DFT results

Task: estimate the r²SCAN result for Ag1 O1 S1 Sb1 in P2₁.
Answer: energy offset between the first and second valence bands 0.00 eV

Q: What does r²SCAN give for As2 Be1 Na1 Zn1 in C2/m?
A: The energy offset between the first and second valence bands is 0.80 eV.

Task: estimate the r2SCAN+rVV10 result for KNaZnTe2 in C2/c.
Answer: energy offset between the first and second valence bands 0.12 eV

Task: estimate the r²SCAN result for Ga2GeSe4 in Cccm.
Answer: energy offset between the first and second valence bands 0.00 eV

Task: estimate the r2SCAN+rVV10 result for Ba2 Ce1 S5 Zn1 in Cmc2₁.
Answer: energy offset between the first and second valence bands 0.07 eV

Q: What does r²SCAN give for Hf1 Na2 O11 Si4 in C2/c?
A: The energy offset between the first and second valence bands is 0.01 eV.

Q: What does r2SCAN+rVV10 give for C₆H₆N₄Ni in Pbcn?
A: The energy offset between the first and second valence bands is 0.00 eV.

Task: estimate the r2SCAN+U result for Ba2 Ni1 O6 Pt1 in P3̄m1.
Answer: energy offset between the first and second valence bands 0.00 eV

Task: estimate the r2SCAN+rVV10 result for Mo2 O8 Zr1 in C2/m.
Answer: energy offset between the first and second valence bands 0.17 eV

Q: What does r²SCAN give for As1 Cu1 Ga2 Se2 in Cmc2₁?
A: The energy offset between the first and second valence bands is 0.02 eV.

Q: What does r²SCAN give for K2 O5 Ti2 in C2/m?
A: The energy offset between the first and second valence bands is 0.15 eV.

Q: What does r²SCAN give for Mg6 S5 Se1 in C2/m?
A: The energy offset between the first and second valence bands is 0.00 eV.